DFT-r2SCAN predicts that CuHgIS [Pna21, orthorhombic] has a magnetization M of 0.00 μ_B/atom.
DFT-HSE06 gives Cl8Ga2Sr [I-4, tetragonal] a calculated electronic band gap of 5.58 eV.
DFT-r2SCAN gives TiVH3 [Cmmm] a mass per unit volume of 4.34 g/cm³, an energy relative to the most stable decomposition products of 70 meV/atom, a cohesion energy of 3.63 eV atom⁻¹ and a total DOS at the Fermi energy of 0.09 per eV per atom.
r²SCAN+rVV10 gives KAgI2 [I4/mcm] a mass per unit volume of 4.98 g/cm³, an energy relative to the most stable decomposition products of 5 meV/atom and a cohesion energy of 2.73 eV atom⁻¹.
DFT-r2SCAN predicts that LuZrF7 [P21] (remark: without LO-TO splitting) has an ω_max(Γ) of 642 cm^-1.
DFT-r2SCAN predicts that Li5PtN2 [P2/m] has an average volume per atom of 11.2 Å^3/atom.
r²SCAN+rVV10 predicts that AsCsZn [Cmcm, orthorhombic] has a calculated minimum direct band gap of 1.33 eV.
r²SCAN+rVV10 gives CdSnF4 [Pc] a formation energy from the elements of -2.48 eV atom⁻¹.